DFT results

Calculations on hexagonal GdNi$_{5}$ (#191) with r2SCAN yield an elastic constant (C11) of 253 GPa, an elastic constant (C12) of 118 GPa, an elastic constant (C13) of 101 GPa, an elastic constant (C33) of 318 GPa and an elastic constant (C44) of 75.7 GPa.

With r2SCAN, we obtain for MgAg2Al2 (C2/m) an elastic constant (C44) of 38.7 GPa, an elastic constant (C55) of 17.2 GPa, an elastic constant (C66) of 48.0 GPa, an elastic constant (C15) of 25.9 GPa, an elastic constant (C25) of -0.2 GPa and an elastic constant (C35) of -11.4 GPa.

With r2SCAN, we obtain for Ta7Nb2Pd (P-1) an elastic constant (C11) of 264 GPa, an elastic constant (C12) of 158 GPa, an elastic constant (C13) of 151 GPa, an elastic constant (C22) of 275 GPa, an elastic constant (C23) of 164 GPa and an elastic constant (C33) of 287 GPa.

With r2SCAN+rVV10, we obtain for monoclinic CrNbSe$_{5}$ (#11) an elastic constant (C46) of -8.3 GPa.

With r2SCAN+U, we obtain for monoclinic CaAg$_{2}$CrF$_{8}$ (#10) an elastic constant (C44) of 10.6 GPa, an elastic constant (C55) of 26.7 GPa, an elastic constant (C66) of 18.7 GPa, an elastic constant (C15) of -13.8 GPa, an elastic constant (C25) of 0.3 GPa and an elastic constant (C35) of 0.0 GPa.

With r2SCAN, we obtain for tetragonal LaPt$_{3}$Ge (#107) an elastic constant (C11) of 208 GPa, an elastic constant (C12) of 120 GPa, an elastic constant (C13) of 129 GPa, an elastic constant (C33) of 240 GPa, an elastic constant (C44) of 56.4 GPa and an elastic constant (C66) of 58.1 GPa.

Calculations on C10H8ClN3O2Zn (P-1) with r2SCAN+rVV10 yield an elastic constant (C24) of 3.9 GPa, an elastic constant (C25) of -2.6 GPa, an elastic constant (C26) of -3.7 GPa, an elastic constant (C34) of -0.6 GPa, an elastic constant (C35) of -0.3 GPa and an elastic constant (C36) of -3.9 GPa.

With r2SCAN, we obtain for monoclinic RbGaH$_{2}$AsO$_{4}$F$_{3}$ (#15) an elastic constant (C11) of 97.4 GPa, an elastic constant (C12) of 16.6 GPa, an elastic constant (C13) of 10.0 GPa, an elastic constant (C22) of 43.3 GPa, an elastic constant (C23) of 15.1 GPa and an elastic constant (C33) of 58.7 GPa.

With r2SCAN+rVV10, we obtain for rhombohedral Ba$_{3}$Pt$_{2}$ (#166) an elastic constant (C11) of 39.4 GPa, an elastic constant (C12) of 14.1 GPa, an elastic constant (C13) of 12.0 GPa, an elastic constant (C33) of 26.7 GPa, an elastic constant (C44) of 2.4 GPa and an elastic constant (C14) of -2.2 GPa.

With r2SCAN, we obtain for orthorhombic CaMg$_{5}$Pt$_{2}$ (#71) an elastic constant (C11) of 76.3 GPa, an elastic constant (C12) of 38.4 GPa, an elastic constant (C13) of 42.8 GPa, an elastic constant (C22) of 116 GPa, an elastic constant (C23) of 34.4 GPa and an elastic constant (C33) of 74.4 GPa.

With r2SCAN, we obtain for La4PdPt3 (Pmm2) an elastic constant (C11) of 114 GPa, an elastic constant (C12) of 70.7 GPa, an elastic constant (C13) of 64.6 GPa, an elastic constant (C22) of 109 GPa, an elastic constant (C23) of 80.8 GPa and an elastic constant (C33) of 104 GPa.

Calculations on monoclinic ZnVO(SeO$_{3}$)$_{2}$ (#14) with r2SCAN+U yield an elastic constant (C11) of 125 GPa, an elastic constant (C12) of 5.9 GPa, an elastic constant (C13) of 32.4 GPa, an elastic constant (C22) of 118 GPa, an elastic constant (C23) of 12.7 GPa and an elastic constant (C33) of 56.7 GPa.